| Crystal | Symmetry | Functional | Result |
|---|---|---|---|
| PtCa | #194 | r²SCAN | nearest-neighbour Pt–Pt distance 2.69 Å; minimum calcium–platinum bond distance d_min 2.95 Å |
| GaMoTi6 | #187 | r²SCAN | nearest-neighbour Ti–Ti distance 2.80 Å; minimum titanium–gallium bond distance d_min 2.83 Å; minimum titanium–molybdenum bond distance d_min 2.83 Å |
| Mn6FeRu | Cmmm | r²SCAN | minimum manganese–iron bond distance d_min 2.63 Å; nearest-neighbour Mn–Mn distance 2.64 Å; minimum manganese–ruthenium bond distance d_min 2.65 Å |
| Rh5FeCr6 | #71 | r²SCAN | minimum iron–rhodium bond distance d_min 2.55 Å; minimum chromium–rhodium bond distance d_min 2.62 Å |
| Zn6As5 | #167 | r²SCAN | nearest-neighbour As–As distance 2.40 Å; minimum zinc–arsenic bond distance d_min 2.47 Å |
| Co3S4 | #12 | r²SCAN | minimum cobalt–sulfur bond distance d_min 2.11 Å |
| EuY2TaO7 | Cmcm | r²SCAN | minimum tantalum–oxygen bond distance d_min 1.97 Å; minimum yttrium–oxygen bond distance d_min 2.20 Å; minimum europium–oxygen bond distance d_min 2.34 Å |
| AlZn4Rh5 | #123 | r²SCAN | minimum rhodium–aluminum bond distance d_min 2.56 Å; minimum rhodium–zinc bond distance d_min 2.57 Å |